First-principles data

Compound  System  Theory  Remark  Result
sublimation Ti2(C7H17N2O)4O2(s) → Ti2(C7H17N2O)4O2(g) (C7H17N2O has SMILES CN(C)CC([O-])CN(C)C)  disordered molecular crystal modeled as ordered, space group C2/c, 2 formula units in the primitive cell  r2SCAN+rVV10//rev-vdW-DF2  the same calculation in rev-vdW-DF2 missed its lab check on differences between like compounds  electronic energy change on sublimation (no vibrational terms) 206.3 kJ mol⁻¹; molar enthalpy of sublimation at T = 298 K, taken as the electronic sublimation energy minus 2RT 201.3 kJ mol⁻¹
solid Al(C9H15O2)3 (C9H15O2 has SMILES CCCCC(C(C)=O)=C(C)[O-])  molecular crystal, space group P1̄, Z = 2 in the primitive cell, hypothetical structure based on the Co analogue  r2SCAN+rVV10//rev-vdW-DF2  the same calculation in rev-vdW-DF2 missed its lab check on differences between like compounds  electronic energy change on sublimation (no vibrational terms) 207.4 kJ mol⁻¹; molar enthalpy of sublimation at T = 298 K, taken as the electronic sublimation energy minus 2RT 202.5 kJ mol⁻¹
solid Rh(C9H15O2)3 (C9H15O2 has SMILES CCCCC(C(C)=O)=C(C)[O-])  molecular crystal, space group P1̄, Z = 2 in the primitive cell, hypothetical structure based on the Co analogue  rev-vdW-DF2  this method missed its lab check on differences between like compounds; this functional's sublimation energies depend on the pseudopotentials  electronic energy change on sublimation (no vibrational terms) 205.6 kJ mol⁻¹; molar enthalpy of sublimation at T = 298 K, taken as the electronic sublimation energy minus 2RT 200.6 kJ mol⁻¹; cohesive energy of the crystal relative to unrelaxed molecules 221.0 kJ mol⁻¹; ΔE_intra (crystal conformation → relaxed gas-phase conformation) -15.4 kJ mol⁻¹
sublimation Zn4(C5H9O2)4(Et)4(s) → Zn4(C5H9O2)4(Et)4(g) (C5H9O2 has SMILES [O-]CC1CCCO1)  molecular solid, I41/a, 2 f.u. per primitive cell  rev-vdW-DF2  this method missed its lab check on differences between like compounds; this functional's sublimation energies depend on the pseudopotentials  electronic energy change on sublimation (no vibrational terms) 191.7 kJ mol⁻¹; ΔH_subl at T = 298 K 190.5 kJ mol⁻¹; cohesive energy of the crystal relative to unrelaxed molecules 198.1 kJ mol⁻¹; ΔE_intra (crystal conformation → relaxed gas-phase conformation) -6.3 kJ mol⁻¹
the sublimation Hf2(acac)2(OiPr)6(s) → Hf2(acac)2(OiPr)6(g)  molecular crystal, space group P-1, 1 formula unit per primitive cell, hypothetical packing copied from the Zr analogue  PBE0-D4//rev-vdW-DF2  the same calculation in rev-vdW-DF2 missed its lab check on differences between like compounds  electronic energy change on sublimation (no vibrational terms) 135.5 kJ mol⁻¹; ΔH_subl at T = 298 K 133.3 kJ mol⁻¹; static sublimation energy (D4 dispersion term only) 168.6 kJ mol⁻¹
sublimation In2(C8H15N2)2(Et)4(s) → In2(C8H15N2)2(Et)4(g) (C8H15N2 has SMILES CCC(C)N=C1CCC[N-]1)  molecular crystal, space group P21/c, Z = 2 in the primitive cell, hypothetical structure based on the Al analogue  rev-vdW-DF2  this method missed its lab check on differences between like compounds; the real compound may be bridged, and far less volatile; this functional's sublimation energies depend on the pseudopotentials  electronic energy change on sublimation (no vibrational terms) 167.4 kJ mol⁻¹; molar enthalpy of sublimation at T = 298 K, taken as the electronic sublimation energy minus 2RT 162.5 kJ mol⁻¹; cohesive energy of the crystal relative to unrelaxed molecules 171.3 kJ mol⁻¹; ΔE_intra (crystal conformation → relaxed gas-phase conformation) -3.9 kJ mol⁻¹
sublimation 1/2 Mn2(C9H20N3)2(hmds)2(s) → MnC15H38N4Si2(g) (C9H20N3 has SMILES CCN(CC)C(=[N-])N(CC)CC)  molecular solid, P1̄, 2 f.u. per primitive cell  r2SCAN-D4//rev-vdW-DF2  the same calculation in rev-vdW-DF2 missed its lab check on differences between like compounds; the crystal's bond lengths may be wrong, to judge by measurements  electronic energy change on sublimation (no vibrational terms) 210.7 kJ mol⁻¹; molar enthalpy of sublimation at T = 298 K, taken as the electronic sublimation energy minus 2RT 205.7 kJ mol⁻¹
solid Sn(C12H28NP2SeTe)2 (C12H28NP2SeTe has SMILES CC(C)P(=[Se])(N=P([Te-])(C(C)C)C(C)C)C(C)C)  molecular solid, P21/c, 4 f.u. per primitive cell  r2SCAN+rVV10//rev-vdW-DF2  the same calculation in rev-vdW-DF2 missed its lab check on differences between like compounds  electronic energy change on sublimation (no vibrational terms) 218.3 kJ mol⁻¹; molar enthalpy of sublimation at T = 298 K, taken as the electronic sublimation energy minus 2RT 213.3 kJ mol⁻¹
solid Pd(C11H21N2)2 (C11H21N2 has SMILES CC(=CC(C)=NC(C)C)[N-]C(C)C)  molecular solid, P1̄, 2 f.u. per primitive cell  PBE0-D4//rev-vdW-DF2  the same calculation in rev-vdW-DF2 missed its lab check on differences between like compounds  electronic energy change on sublimation (no vibrational terms) 116.8 kJ mol⁻¹; molar enthalpy of sublimation at T = 298 K, taken as the electronic sublimation energy minus 2RT 111.8 kJ mol⁻¹; static sublimation energy (D4 dispersion term only) 138.9 kJ mol⁻¹
solid Fe(C7H7O2)2 (C7H7O2 has SMILES COC([O-])=C1C=CC=C1)  molecular solid, C2/c, 4 f.u. per primitive cell  rev-vdW-DF2  this method missed its lab check on differences between like compounds; this functional's sublimation energies depend on the pseudopotentials  electronic energy change on sublimation (no vibrational terms) 128.4 kJ mol⁻¹; molar enthalpy of sublimation at T = 298 K, taken as the electronic sublimation energy minus 2RT 123.4 kJ mol⁻¹; cohesive energy of the crystal relative to unrelaxed molecules 142.0 kJ mol⁻¹; ΔE_intra (crystal conformation → relaxed gas-phase conformation) -13.7 kJ mol⁻¹
sublimation Ba2(C9H19N4)4(s) → Ba2(C9H19N4)4(g) (C9H19N4 has SMILES CC(=CC(C)=NN(C)C)[N-]N(C)C)  crystalline molecular solid, P1̄ symmetry, primitive-cell Z = 1  PBE0-D4//rev-vdW-DF2  the same calculation in rev-vdW-DF2 missed its lab check on differences between like compounds  electronic energy change on sublimation (no vibrational terms) 185.0 kJ mol⁻¹; ΔH_subl at T = 298 K 181.6 kJ mol⁻¹; static sublimation energy (D4 dispersion term only) 217.3 kJ mol⁻¹
solid Pd(C8H12NO4)2 (C8H12NO4 has SMILES CCC(=N)C(C(=O)OC)=C([O-])OC)  molecular solid, P21/c, 4 f.u. per primitive cell  rev-vdW-DF2  this method missed its lab check on differences between like compounds; this functional's sublimation energies depend on the pseudopotentials  electronic energy change on sublimation (no vibrational terms) 201.2 kJ mol⁻¹; molar enthalpy of sublimation at T = 298 K, taken as the electronic sublimation energy minus 2RT 196.2 kJ mol⁻¹; cohesive energy of the crystal relative to unrelaxed molecules 217.1 kJ mol⁻¹; ΔE_intra (crystal conformation → relaxed gas-phase conformation) -15.9 kJ mol⁻¹
sublimation 1/2 Ga2(C12H26N2O2)2(Me)2(s) → GaC13H29N2O2(g) (C12H26N2O2 has SMILES CN(C)CCN(CC(C)(C)[O-])CC(C)(C)[O-])  molecular crystal, space group P21/c, Z = 2 in the primitive cell, hypothetical structure based on the Al analogue  r2SCAN+rVV10//rev-vdW-DF2  the same calculation in rev-vdW-DF2 missed its lab check on differences between like compounds  electronic energy change on sublimation (no vibrational terms) 160.5 kJ mol⁻¹; molar enthalpy of sublimation at T = 298 K, taken as the electronic sublimation energy minus 2RT 155.6 kJ mol⁻¹
solid Nb(C9H18N)4 (C9H18N has SMILES CC(C)(C)C(=[N-])C(C)(C)C)  molecular crystal, space group Pnna, 4 formula units per primitive cell  PBE0-D4//rev-vdW-DF2  the same calculation in rev-vdW-DF2 missed its lab check on differences between like compounds  electronic energy change on sublimation (no vibrational terms) 139.9 kJ mol⁻¹; molar enthalpy of sublimation at T = 298 K, taken as the electronic sublimation energy minus 2RT 135.0 kJ mol⁻¹; static sublimation energy (D4 dispersion term only) 170.2 kJ mol⁻¹
solid Ga(iPr-guan)2H  molecular crystal, space group P21/c, Z = 4 in the primitive cell, hypothetical structure based on the Al analogue  PBE0-D4//rev-vdW-DF2  the same calculation in rev-vdW-DF2 missed its lab check on differences between like compounds  electronic energy change on sublimation (no vibrational terms) 107.7 kJ mol⁻¹; molar enthalpy of sublimation at T = 298 K, taken as the electronic sublimation energy minus 2RT 102.8 kJ mol⁻¹; static sublimation energy (D4 dispersion term only) 131.7 kJ mol⁻¹
solid Lu(C5Me5)2(allyl)  molecular solid, I4̄, 4 f.u. per primitive cell  r2SCAN+rVV10//rev-vdW-DF2  the same calculation in rev-vdW-DF2 missed its lab check on differences between like compounds  electronic energy change on sublimation (no vibrational terms) 134.9 kJ mol⁻¹; molar enthalpy of sublimation at T = 298 K, taken as the electronic sublimation energy minus 2RT 129.9 kJ mol⁻¹